{"compound": "an isolated pair of neutral Ti and Zr atoms", "system": "lowest electronic state found, classical scattering by the repulsive part of the potential, Ti striking Zr at rest, by laboratory energy", "method": "scalar-relativistic r²SCAN", "remark": "not checked against measurements", "nuclear contribution to the stopping cross section at 152 eV [eV Å²]": 266, "nuclear contribution to the stopping cross section at 457 eV [eV Å²]": 502, "nuclear contribution to the stopping cross section at 1525 eV [eV Å²]": 901, "nuclear contribution to the stopping cross section at 4574 eV [eV Å²]": 1340}
{"compound": "hydroxylated anatase TiO₂(001) surface (4.7 terminal OH/nm²)", "system": "Ti atom (in C6H18N3Ti; bonded to 3 N, and to O of the surface) of the adsorbed product of the step O-H* + Ti(NMe2)4 → O-Ti(NMe2)3* + HNMe2, coverage 0.78 per nm²", "method": "PBEsol ΔSCF on r²SCAN+rVV10 geometries", "remark": "its lab check passed, but had no case like this; the real surface's full reconstruction is left out; its calibration, in a metal, may not carry over; the product may have lower forms; less sure for a transition metal in a compound", "Ti 2p3/2 core-level binding energy (CLBE, from the surface's pre-adsorption vacuum level, aligned to one measured peak) [eV]": 460.72}
{"compound": "thermal ALD of MoSi₂ on the Si-terminated (112) face of MoSi₂ in its tetragonal structure (MoBr₄ pulse, then SiCl₄ pulse, then H₂ pulse)", "system": "doses: 10 Pa for 2 s then 100 Pa for 10 s then 100 Pa for 10 s, with 5 s purges", "method": "a mean-field microkinetic model on r²SCAN+rVV10//rev-vdW-DF2 (worse than guessing on published processes)", "remark": "this model missed its lab check; growth from the precursor alone may be false; some by-products' volatility is assumed; no growth of MoSi2; that may be false, as this functional puts deposition too far uphill; not yet steady", "net growth per cycle of molybdenum at a deposition temperature of 100 °C [atoms/nm²]": 0.00, "net growth per cycle of silicon at a deposition temperature of 100 °C [atoms/nm²]": 0.00, "net growth per cycle of molybdenum at a deposition temperature of 300 °C [atoms/nm²]": 0.015, "net growth per cycle of silicon at a deposition temperature of 300 °C [atoms/nm²]": 0.00}
{"compound": "S substituting for Al at the metastable form of the coincidence interface of Al-terminated θ-CuAl2(001) with Ta-terminated WC-type TaN(0001)", "system": "one solute atom per 1.08 nm², matched at 3:15 surface cells, rotated by 15°, TaN strained by 0.1% and -3.7%", "method": "RPBE", "remark": "not checked against measurements; an idealized interface, with no sites tried inside the TaN; the clean interface may be only metastable", "min E_seg vs. substitutional solute in bulk CuAl₂ (E_seg < 0: segregation favored) [eV]": -0.92}
{"compound": "gas-phase reaction Ti(NEt2)4 + H2O → Ti(NEt2)3(OH) + HNEt2", "method": "PBE0-D3(BJ)", "magnitude of the imaginary frequency at the transition state [cm^-1]": 580, "RTS(O-H) for bond breaking [Å]": 1.122, "RTS(Ti-N) for bond breaking [Å]": 2.138, "forming N-H bond length in the transition state [Å]": 1.383, "forming Ti-O bond length in the transition state [Å]": 2.296}
{"compound": "rutile SnO₂", "system": "substitutional Zn on the Sn site, charge -2, no free-carrier scattering, 1e20 defects/cm³", "method": "HSE06 (partly with r²SCAN force constants) + T-matrix and Boltzmann transport", "remark": "the same calculation in r2SCAN missed its lab check on dopants that give free carriers; the change in the bonds probably reaches beyond the atoms calculated", "mode-averaged phonon scattering rate at 1.5 THz due solely to defect-induced mass disorder [ns⁻¹]": 0.15, "mode-averaged phonon scattering rate at 2 THz due solely to defect-induced mass disorder [ns⁻¹]": 0.53, "mode-averaged phonon scattering rate at 3 THz due solely to defect-induced mass disorder [ns⁻¹]": 3.5, "mode-averaged phonon scattering rate at 4 THz due solely to defect-induced mass disorder [ns⁻¹]": 19, "mode-averaged phonon scattering rate at 6 THz due solely to defect-induced mass disorder [ns⁻¹]": 34, "mode-averaged phonon scattering rate at 8 THz due solely to defect-induced mass disorder [ns⁻¹]": 25}
{"compound": "CaNiIn2", "space_group": "Cmcm", "system": "r2SCAN structure, axes a < c < b", "method": "HSE06 + Boltzmann transport with a constant relaxation time", "remark": "the same calculation in r2SCAN missed its lab check on Hall coefficients for a constant mean free path; a component's sign depends on the scattering that is assumed", "ordinary RH at 295 K (H ∥ a, low-field limit, negative if electron-like) [×10⁻¹⁰ m³/C]": 0.237, "low-field ordinary Hall constant at 295 K for a field applied along the b direction (positive if hole-like) [×10⁻¹⁰ m³/C]": 2.59, "low-field ordinary Hall coefficient RH at 295 K for B ∥ c [×10⁻¹⁰ m³/C]": 0.481, "ordinary Hall coefficient R0 in the weak-field limit at 295 K, averaged over directions (negative for electron-like carriers) [×10⁻¹⁰ m³/C]": 1.10}
{"compound": "bare α-Al2O3(0001)", "system": "C atom (bonded to 3 H and C; one of 8 alike) of intact adsorbed Ti(OiPr)4, coverage 0.73 per nm²", "method": "HSE06 ΔSCF on r²SCAN+rVV10 geometries", "remark": "not checked against measurements", "core-level C 1s binding-energy shift (relative to C bonded to 3 H and C in gaseous Ti(OiPr)4) [eV]": -0.15}